First-principles data

PBE run on YScInN3 (I4mm, tetragonal), (100) in-plane biaxial strain of -1% (remark: without LO-TO splitting) finished: highest zone-center phonon frequency = 576 cm⁻¹